Simulation summary

Crystal, Space group, Case, Method, Remark, Result, lab value
Nb5TaN6, "P-6m2, hexagonal", -, DFT (PBE), -, lattice constant a 2.981 Å; lattice constant c 16.72 Å; density 9.416 g/cm³; mean distance to the nearest neighbour 2.212 Å, -
AlB2-type yttrium diboride, -, -, DFT (PBE), -, density of states within about 0.2 eV of the Fermi level 0.323 states/eV per atom; mean Fermi velocity 6.044 10⁵ m/s, -
TiCuO2, "R-3m, rhombohedral", +4.5% equibiaxial strain in (0001), DFT (PBEsol), -, volume 11.6 Å³ per atom, -
niobium(IV) oxide, -, two-dimensional crystal, DFT (PBEsol), -, mean distance to the nearest neighbour 2.064 Å; height between the outermost atoms 2.340 Å; lattice constant a 2.946 Å; mean distance from the O site to its 3 nearest neighbours 2.064 Å, -
Cd6SeSTe4, "P3, trigonal", uniaxial strain ε = -1.2% along [1-100], PBE0@PBE, -, computed band gap 1.77 eV, -
cubic strontium titanium oxide, "Pm-3m, cubic", shear strain of +2.25% between the [110] and [001] directions, CHGNet 0.3.0 (machine-learned potential), -, energy relative to the unstrained cell 1.665 meV/atom; shear stress 1.934 GPa, -
InN, P-6m2, -, DFT (PBE), -, density of states within about 0.2 eV of the Fermi level 0.173 states/eV per atom; mean Fermi velocity 4.004 10⁵ m/s; energy relative to the wurtzite structure 581.8 meV/atom, -
NiO, R-3m, +5.4% shear strain between [1-100] and [0001], DFT (PBEsol), -, mean distance to the nearest neighbour 2.034 Å; shortest distance from O to its first shell of neighbours 2.034 Å; longest distance from O to its first shell of neighbours 2.112 Å, -
ZnCdSe2, "P-4m2, tetragonal", -, DFT (PBEsol), without LO-TO splitting, highest zone-center phonon 203 cm⁻¹, -
AlGaO3, "R-3, rhombohedral", ordered R-3 structure with 62% unlike-atom pairs, SevenNet-0 (machine-learned potential), -, energy relative to the R32 order with 75% unlike pairs 6.822 meV/atom, -
SnPdTh, "F-43m, cubic", -, WC, -, computed band gap 0.32 eV, -
yttrium orthoniobate, "P21, monoclinic", uniaxial strain ε = +1.5% along [001], DFT (PBEsol), -, lattice constant a 5.151 Å; lattice constant b 5.161 Å; lattice constant c 5.416 Å; density 5.729 g/cm³; mean distance to the nearest neighbour 2.013 Å; shortest distance from Nb to its first shell of neighbours 1.910 Å, unstrained YNbO4 (C2/c): density 5.52 g/cm³